r2SCAN+rVV10 gives atomic H adsorbed on Pt(111), with a quarter layer of O in fcc hollows (2×2) (0.94 adsorbates per nm²) (remark: the program warned about an electronic state) a min. d(H–Pt), adsorbate H to surface Pt of 1.55 Å.
HSE06 (relaxed in HSE06) predicts that the N₂ interstitial in melt-quenched amorphous InGaZnO₄ (quench rate: 3 K/ps) (vs. gas-phase N₂, Fermi level set to the CB edge, site by a void, relaxed structure for q = 0: N₂ molecule, zero metal coordination on each N) (remark: a learned potential made the glass; not checked against measurements; without dispersion; one site in one model) has an E_f (q = 0) of 1.66 eV.
r2SCAN-D4//PBE0-D3(BJ) predicts that the gas-phase reaction Ta(NEtMe)5 + H2O → Ta(NEtMe)4(OH) + HNEtMe (remark: not checked against measurements) has an enthalpy of reaction at 298 K of -56.6 kJ mol⁻¹.
rev-vdW-DF2 predicts that an ordered monolayer of the thiol C18H38S (R-SH → RS* + ½ H2, R = octadecyl) on (100) face of bare copper (3.94 × 10¹⁴ molecules/cm², 1 per cell) (remark: not checked against measurements) has a substrate workfunction (WF) before SAM deposition of 4.82 eV.
LAK gives orthorhombic PdIrB in Fdd2, #43 (structure optimized with r2SCAN, axes chosen so that b > a > c) a ballistic conductance per unit area across the (111) plane of 0.456 ×10¹⁵ S/m².
DFT-r2SCAN gives a Ga atom (bonded to 5 O; 3.85 Å from the defect) at an O vacancy holding one H (charge +1; as H on metal; the missing O was bonded to 3 Ga; nearest metals Ga at 1.7 Å, Ga at 1.9 Å, Ga at 2.1 Å, Ga at 3.3 Å and Ga at 3.4 Å) in amorphous Ga2O3 (remark: such values missed their lab check; a learned potential made the glass) a C_Q (e²qQ/h) of ⁷¹Ga of -25.8 MHz and a quadrupolar asymmetry parameter ηQ of 0.64.
RPBE gives S-for-W substitution at the CSL interface of tetragonal WSi₂(110) and TiN(111) (Ti-terminated) (Γ = 1/0.71 atoms/nm², 4:9 interface supercell, twisted by 0.2°, TiN lattice strained 1.2% and 0.4%) (remark: the same calculation in r2SCAN missed its lab check; an idealized interface, with no sites tried inside the TiN; the conductor would break within itself first) a Δ(2γ_int) per solute atom in the Rice-Wang model, solute on the WSi₂ fracture surface (negative = embrittling) of -3.10 eV.
r2SCAN with semicore states gives an O atom (bonded to 2 In and 2 Zn at 2.01 to 2.22 Å) in amorphous indium gallium zinc oxide with an atomic ratio of In:Ga:Zn = 1:1:4 (no defects, quench #1) (remark: such values missed their lab check; a learned potential made the glass) a ¹⁷O NMR quadrupolar coupling parameter C_Q of 2.15 MHz.
DFT-r2SCAN predicts that tetragonal (P42/nmc) Hf₀.₅Zr₀.₅O₂ doped with 6.25 at.% Ti (cation basis) (Hf₁₅Zr₁₅Ti₂O₆₄ SQS supercell, one configuration, matched to the polar phase's (111) plane at +2% biaxial strain, own lowest-energy orientation) (remark: not checked against measurements; the tetragonal cell is distorted, and is tetragonal only on average) has a shortest pseudocubic lattice parameter of 5.060 Å, a pseudocubic lattice parameter bpc, with apc ≤ bpc ≤ cpc of 5.114 Å and a longest pseudocubic lattice parameter of 5.265 Å.
transition-state theory on optB88-vdW//r2SCAN+rVV10 (no better than guessing on published processes) predicts that the initial uptake of MoO2Cl2 after the inhibitor benzotriazole (100 Pa; a layer with a one-molecule gap in each cell wherever it stays) on clean Mo(110) vs. a-Si₃N₄, σ(NH₂) = 4.3 nm⁻², σ(NH) = 4.3 nm⁻² (precursor partial pressure 10 Pa) (remark: r2SCAN+rVV10 missed its lab check on sticking probabilities; first steps on ideal surfaces, not a film's selectivity; one patch of a glass that a learned potential made; the limits are for a further step that takes 1 s or no time; the slab has a lower form; this approach missed its lab check on selectivity; uptake on Mo(110) may be too high; uptake on Si3N4 may be too low) has a lower bound on log10 of the ratio of uptake rates, Mo(110) to Si₃N₄, at 250 °C of 4.7, a lower bound on log10 of the ratio of uptake rates, Mo(110) to Si₃N₄, at 400 °C of 4.6, a lower bound on log10 of the ratio of uptake rates, Mo(110) to Si₃N₄, at 550 °C of 4.4, an upper bound for the uptake rate on Mo(110) relative to that on Si₃N₄, as log10, at 250 °C of 7.9, an upper bound for the uptake rate on Mo(110) relative to that on Si₃N₄, as log10, at 400 °C of 7.1 and an upper bound for the uptake rate on Mo(110) relative to that on Si₃N₄, as log10, at 550 °C of 6.5.
ωB97M-V//ωB97X-D3(BJ) gives H⁺ fragment ion production via e⁻ + AsH(SiH₃) → As(SiH₃) + H⁺ + 2e⁻ in the gas phase (remark: not checked against measurements) an Eth (thermochemical, 0 K) of 16.37 eV.
DD-PBE0 predicts that nitrogen substituting for oxygen in amorphous indium gallium zinc oxide (In:Ga:Zn = 4:1:1) (3-fold O site, pre-defect distances 1.85/1.87 Å to Ga and 2.13 Å to In) (remark: a learned potential made the glass; not checked against measurements, and a related check on crystals missed; one site in one model) has an O-vacancy filling reaction energy vs. ½N₂ (q_empty = 0, q_filled = -1, EF at CBM, favorable below zero) of 0.28 eV and an O-vacancy filling reaction energy vs. ½N₂ (q_empty = +2, q_filled = -1, EF at CBM, favorable below zero) of 0.35 eV.
ωB97M-V//ωB97X-D3(BJ) gives the gas-phase dissociation PdCp(NH2)⁻ (rearranged) → Pd(NH2) + Cp⁻ (remark: not checked against measurements) a dissociation energy D_0 of 1.97 eV.
ωB97M-V//ωB97X-D3(BJ) predicts that VBr⁺ → Br⁺ + V (gas phase) (remark: not checked against measurements; includes a large, rough spin-orbit shift; a ground state's spin is unsure) has a dissociation energy D_0 of 7.93 eV.
DFT-r2SCAN predicts that an O atom (bonded to 1 In and 2 Zn; 3.73 Å from the defect) at an O vacancy (charge 0; the missing O was bonded to 1 In and 2 Zn; nearest metals In at 1.7 Å, Zn at 1.7 Å, Zn at 2.6 Å, In at 3.5 Å and In at 3.6 Å) in amorphous oxide of In and Zn in the atomic ratio 5:1 (remark: such values missed their lab check; a learned potential made the glass) has a ¹⁷O NMR quadrupolar coupling parameter C_Q of 4.72 MHz and a quadrupolar asymmetry parameter ηQ of 0.40.
DD-PBE0 on HSE06 geometries gives substitutional antimony on the nitrogen site (Sb_N) in beta-trisilicon tetranitride (charge -3, spin 1/2, on the N site with 3 Si at a mean 1.74 Å, about C1 symmetry, nucleus: Si with 3 N at 1.78 to 1.84 Å and 1 Sb at 2.49 Å, 2.49 Å from the atom with the most spin) (remark: this charge is never the stable one; the isotropic part lacks core polarization) an isotropic HFCC of ²⁹Si of -84.3 MHz and an anisotropic ²⁹Si hyperfine constant b (A∥ = a + 2b) of -14.7 MHz.